Simulation summary

Compound  Theory  Remark  Ta-C bond length of the adsorbed species [angstrom]  C-H bond length of the adsorbed species [angstrom]  Longest intra-adsorbate Ta-Cl bond length [angstrom]  Ta-N bond length of the adsorbed species [angstrom]
adsorbed Ta(CH₃)(NH₂)Cl₂ on ε-TaN(101̄1) (N termination)  rev-vdW-DF2  some starts fell apart, so it may be short-lived  2.23  1.15  2.56  2.71